NaAc2FeSe6 (Fm-3m) by DFT-r2SCAN → magnetic moment per atom 0.32 μB/atom
BaYMn4P4 (P4/mmm), at p = 6 GPa by PBEsol+SOC → magnetic moment per atom 0.53 μB/atom
PuIn2 (Cmmm), +2.25% biaxial strain parallel to (100) by PBEsol+SOC (remark: not the ground state) → magnetic moment per atom 0.00 μB/atom
CdMnS2 (Cm), +0.5% biaxial strain parallel to (100) by SCAN → magnetic moment per atom 0.00 μB/atom
Nb5TiC3N3 (P3m1) by DFT-r2SCAN → magnetic moment per atom 0.12 μB/atom
Mn2Ge (P6_3/mmc), -1% uniaxial deformation along [0001] by DFT-r2SCAN → magnetic moment per atom 1.90 μB/atom
HfZr2VTe8 (P2/m) by r²SCAN+rVV10 → magnetic moment per atom 0.12 μB/atom
Mn3FePb2F12 (C2) by LDA+U → magnetic moment per atom 1.06 μB/atom
CoHfF6 (R-3) by OFR2 (remark: doubtful: the cell isn't fully relaxed) → magnetic moment per atom 0.38 μB/atom
Mn2FeAs (F-43m) by OFR2 (remark: doubtful) → magnetic moment per atom 0.75 μB/atom
V2Se3Te (R3m) by PBEsol+SOC → magnetic moment per atom 0.30 μB/atom
Co3CuAl2 (P3m1), at 6 GPa by DFT-PBEsol → magnetic moment per atom 0.55 μB/atom